potassium chloride (KCl₅) [Cm] by rev-vdW-DF2 -> volumetric mass density 2.01 g/cm^3